Simulation summary

[ωB97M-V//ωB97X-D3(BJ)] gas-phase dissociation TiCp(OH)⁺ → TiCp⁺ + OH (remark: not checked against measurements): D(0 K) = 4.85 eV
[ωB97M-V//ωB97X-D3(BJ)] anion dissociation (NO2⁻ → NO⁻ + O, gas phase) (remark: not checked against measurements): D(0 K) = 5.26 eV
[ωB97M-V//ωB97X-D3(BJ)] gas-phase dissociation ZnEtF⁻ → ZnF + C2H5⁻ (remark: not checked against measurements; the ion is at best metastable; a dipole-bound anion wouldn't show in this basis): D(0 K) = 3.23 eV
[ωB97M-V//ωB97X-D3(BJ)] gas-phase dissociation Si(OH)(OtBu)3⁺ → Si(OH)(OtBu)2 + OtBu⁺ (rearranged) (remark: not checked against measurements): D(0 K) = 2.36 eV
[ωB97M-V//ωB97X-D3(BJ)] gas-phase dissociation Ta(NtBu)(NEtMe)3⁺ → Ta(NEtMe)3⁺ + NtBu (remark: not checked against measurements): D(0 K) = 4.06 eV
[ωB97M-V//ωB97X-D3(BJ)] gas-phase dissociation AlMe2Cl⁺ → AlMeCl⁺ + CH3 (remark: not checked against measurements): D(0 K) = 0.94 eV
[ωB97M-V//ωB97X-D3(BJ)] the gas-phase dissociation WO2(NH2)⁻ → WO2 + NH2⁻ (remark: not checked against measurements; spin-contaminated): D(0 K) = 5.89 eV
[ωB97M-V//ωB97X-D3(BJ)] gas-phase dissociation (CF3)2CHOH⁻ (rearranged) → CF3CHCF3⁻ + OH, parent molecule: hexafluoroisopropanol (remark: not checked against measurements): D(0 K) = 1.58 eV